Computed values

Within MACE-MPA-0 (machine-learned potential), ZnSr$_2$BaTe$_4$ (P2/m) (remark: without LO-TO splitting) is found to have a highest optical phonon frequency at Γ of 153 cm-1.
FeAg$_8$ (I4/mmm) was studied in r²SCAN (remark: not the ground state; doubtful: the run may have ended in a false, metastable or unconverged electronic or spin state; without LO-TO splitting), where its highest optical phonon frequency at Γ equals 159 cm-1.
AgWHf (P4/nmm) was studied in HSE (remark: without LO-TO splitting), where its highest optical phonon frequency at Γ equals 218 cm-1.
Within PET-MAD-S 1.6 (machine-learned potential), SrRh2SiGe (P4/nmm) (remark: without LO-TO splitting) is found to have a highest optical phonon frequency at Γ of 346 cm-1.
Within MACE-MPA-0 (machine-learned potential), Al$_5$Co$_4$Zr (P4/mmm) (remark: without LO-TO splitting) is found to have a highest optical phonon frequency at Γ of 368 cm-1.
Within PET-OMat-S (machine-learned potential), AlInZnZr (Pmmm) (remark: without LO-TO splitting) is found to have a highest optical phonon frequency at Γ of 280 cm-1.
ordered Ta$_{0.5}$Nb$_{0.5}$Ir$_5$ (C2/m) was studied in GGA-PBEsol (remark: without LO-TO splitting), where its highest optical phonon frequency at Γ equals 227 cm-1.
Within MACE-MPA-0 (machine-learned potential), VNb$_4$C$_3$ (P6$_3$/mmc) (remark: without LO-TO splitting) is found to have a highest optical phonon frequency at Γ of 629 cm-1.
Sb$_3$GaPAs$_3$ (Cm) was studied in PET-OMAD-S (machine-learned potential) (remark: without LO-TO splitting), where its highest optical phonon frequency at Γ equals 285 cm-1.
Within DFT-LDA, BiSnCu (I4mm) (remark: without LO-TO splitting) is found to have a highest optical phonon frequency at Γ of 136 cm-1.
Ga$_2$Rh (P4/mmm) was studied in MACE-MPA-0 (machine-learned potential) (remark: without LO-TO splitting), where its highest optical phonon frequency at Γ equals 233 cm-1.
Al$_2$InScO$_6$ (P-3m1) was studied in GGA-PBEsol (remark: without LO-TO splitting), where its highest optical phonon frequency at Γ equals 774 cm-1.
Within PET-OMat-S (machine-learned potential), Sn$_2$Ta$_5$C$_3$ (R-3m) (remark: without LO-TO splitting) is found to have a highest optical phonon frequency at Γ of 637 cm-1.
Within EAM (force field), PdCo$_3$ (Pmmn) (remark: without LO-TO splitting) is found to have a highest optical phonon frequency at Γ of 288 cm-1.
BaAg2InSe4 (I-42m) was studied in HSE (remark: without LO-TO splitting), where its highest optical phonon frequency at Γ equals 206 cm-1.
ordered YPt$_5$In$_{1.5}$Ga$_{0.5}$ (Amm2) was studied in PET-OMat-S (machine-learned potential) (remark: without LO-TO splitting), where its highest optical phonon frequency at Γ equals 208 cm-1.